First-principles data

sodium copper magnesium telluride NaCuMgTe2 (P3m1, No. 156) by HSE06 with spin-orbit coupling -> computed energy band gap 1.7 eV
rubidium mercury hydride Rb2HgH4 (Cmcm, No. 63) by r2SCANh -> E_f -0.2 eV/atom
CaGeB2O6 (C2/c) by r²SCAN -> crystal density 4.41 g/cm^3, energy relative to competing phases 102 meV atom⁻¹, E_coh 6.04 eV/atom
KNaAgSbS4 (I-4, No. 82) by r2SCAN+rVV10 -> bulk modulus K 30 GPa
MgHgGe2P4 (I-4, No. 82) by r2SCAN+rVV10 -> E_f -0.2 eV/atom
TeF6 (R-3, No. 148), (10-11) face by r2SCAN+rVV10 -> surface energy γ 0.1 J m⁻²
chromium titanium tantalum oxide CrTiTaO6 (Pc, No. 7) by r2SCAN+U -> crystal density 6.56 g/cm^3, energy relative to competing phases 24 meV atom⁻¹
Au3Zn intermetallic (I4/mmm, No. 139) by r²SCAN -> total magnetic moment per atom 0.0 μB/atom
titanium oxide Ti2O3 (C2/c, No. 15), (10-1) face by r2SCAN+U -> adsorption energy E_ads of H2O on a surface metal or metalloid cation -1.09 eV, adsorption energy E_ads of NH3 on a surface metal or metalloid cation -1.19 eV, relative energy of adsorption ΔEad(H2O) − ΔEad(NH3) at a surface metal or metalloid ion 0.09 eV
Mg3TeO6 (R3, No. 146) by r²SCAN -> shear modulus 88 GPa, Young's modulus of elasticity 220 GPa
lithium molybdenum telluride Li2Mo3Te4 (R3, No. 146) by r2SCAN+rVV10 -> cell volume per atom 23 A^3/atom
CdGa2GeN4 (I-42m, No. 121) by DD-RSH-CAM with spin-orbit coupling -> computed energy band gap 2.7 eV
K2BiNbO6 (R-3) by r²SCAN -> bulk modulus K 71 GPa
Sb3O3(BO3) (P-1, No. 2) by r²SCAN -> bulk modulus K 25 GPa
KNaSn2O2F6 (Pnma, No. 62) by r²SCAN -> stabilisation energy of the self-trapped hole relative to the delocalised hole 1.48 eV, self-trapped hole (STH) level above Ev 3.15 eV
barium zirconium oxide BaZrO3 (P6_3/mmc, No. 194) by r²SCAN -> crystal density 5.94 g/cm^3, energy relative to competing phases 66 meV atom⁻¹, E_coh 6.78 eV/atom [experimental value: BaZrO3 (Pm-3m): density = 6.26 g/cm³ (pycnometry)]
Ge2Ir4O3 (P-1) by r²SCAN -> cell volume per atom 15 A^3/atom
Co2HfGa (Fm-3m) by r²SCAN -> shear modulus 96 GPa, Young's modulus of elasticity 241 GPa
Ta3Ru8Al3Sn2 intermetallic (R-3m, No. 166) by r2SCAN+rVV10 -> E_f -0.6 eV/atom
β-Ga2Se3, (010) face by r²SCAN -> VBM depth below vacuum 5.7 eV
vanadium manganese silicide V3Mn5Si16 (Fmmm, No. 69) by r²SCAN -> total magnetic moment per atom 0.1 μB/atom
ilmenite-type ZnGeO3 (R-3, No. 148) by r2SCAN+rVV10 -> conduction-band density of states effective mass 0.26 mₑ, hole density-of-states effective mass 10.65 mₑ, smallest splitting between the lowest and next conduction bands near the conduction band minimum 3.65 eV, lightest principal electron mass 0.26 mₑ, largest principal value of the conduction-band effective mass tensor 0.27 mₑ, energy separation between the CBM and the opposite-spin conduction band edge 0.00 eV
lithium magnesium hafnium nitride LiMgHf3N4 (R3m, No. 160) by r²SCAN -> total magnetic moment per atom 0.0 μB/atom
hR24-WB3 (R-3m) by GGA-PBEsol -> cell volume per atom 9 A^3/atom